Simulation summary

Mg₄TeO₇ (R3) by SCAN (remark: doubtful: it includes the strain energy of another functional's geometry) => formation energy -1.56 eV/atom
Ni₃RhZr₈ (P422) by HSE06 hybrid DFT => formation energy -0.38 eV/atom
Cu2SnSiP4 (I-4) by GGA-PBEsol => formation energy -0.08 eV/atom
ZnPbP₂ (P-4m2) by LAK => formation energy -0.10 eV/atom